Computed values

Ru3PtNiAl5 [#99] by DFT-HSE06 => calculated band-gap energy 0.00 eV
VPdPt [#47] by DFT (LDA) => density of states within about 0.4 eV of the Fermi energy 0.796 states/eV per atom